Simulation summary

The V_Ga–O_P center in GaP (charge -1, spin 1/2, about C1 symmetry, nucleus: P with 3 Ga at 2.32 to 2.36 Å, 3.44 Å from the atom with the most spin) was studied in r²SCAN on HSE06 geometries (remark: the isotropic part lacks core polarization), where its ³¹P Fermi contact hyperfine constant equals 467 MHz and its ³¹P anisotropic hyperfine coupling constant b (A∥ = a + 2b) equals 89.0 MHz.